DFT results

- Ta2Au2P3Cl3 in Amm2, orthorhombic: MACE-MPA-0 (machine-learned potential) B0 58 GPa
- Co in Fm-3m, cubic: PW91 Debye characteristic temperature from elastic data 498.7 K [observed: Debye temperature = 410 K (cubic)]
- ordered TlIn0.5Ga0.5Se2 in I-42m, tetragonal: mBJ hole eff. mass (directional harmonic avg.) 0.501 m0
- WTa in R-3m, rhombohedral: DFT-LDA (remark: doubtful: it includes the strain energy of another functional's geometry) relative energy E_rel (reference: Cmmm structure) 489.8 meV/atom
- Fe2EuPAs in I4mm, tetragonal: SevenNet-0 (machine-learned potential) B0 68 GPa
- FeS in P4/nmm, tetragonal, +1.6% biaxial strain in the (001) plane: DFT-LDA near-Fermi-level density of states (DOS, window half-width ≈ 0.2 eV) 0.548 states/eV per atom, Fermi velocity averaged over the Fermi surface 2.901 10⁵ m/s, E_strained − E_unstrained 5.428 meV/atom, half-trace of the in-plane stress tensor (compression negative) 3.617 GPa
- Tl2As2TiS6 in P-3, trigonal: DFT (PBE) B0 27 GPa
- GaIn2N3 in Pm, monoclinic, -2.4% uniaxial strain along [010]: GFN1-xTB (tight binding) cell volume per atom 15.5 A^3/atom
- ordered Sn0.5Ge2Si0.5N4 in C2/m, monoclinic: DFT (r2SCAN) theoretical band gap Eg 1.62 eV
- Ge3HfTi2O9 in P4mm, tetragonal: DFT (r2SCAN) (remark: doubtful: it includes the strain energy of another functional's geometry) heat of formation -2.33 eV/atom
- CSi9 in R3m, rhombohedral: GFN1-xTB (tight binding) (remark: without LO-TO splitting) highest optical phonon frequency at Γ 645 cm^-1
- Al5Li13 in P-3m1, trigonal: PET-OMAD-S (machine-learned potential) cell volume per atom 16.4 A^3/atom